DFT results

## amorphous form of InGaZnO$_4$, Zn atom (bonded to 5 O; 2.80 Å from the defect) at interstitial H (charge -1; as a hydroxyl; nearest metals Ga at 2.6 Å, Zn at 2.6 Å, Zn at 2.8 Å, In at 2.9 Å and In at 3.1 Å)
HSE06 on r²SCAN geometries results
remark: such values missed their lab check; a learned potential made the glass; metals trap two of the electrons, and in HSE06 such forms are almost never as stable as charge +1
zinc-67 quadrupolar coupling C_Q: -22.4 MHz

## diamond-cubic Ge (space group Fd$\bar{3}$m, no. 227), point defect S$_{Ge}$, using elemental reference phases for the atomic chemical potentials
rev-vdW-DF2 with HSE06 band edges results
remark: an unsure finite-size correction; not checked against measurements
ΔH$_f$ (E$_F$ = E$_{VBM}$ + E$_g$/2): 1.09 eV
lowest-formation-energy charge state at midgap: 0.00 e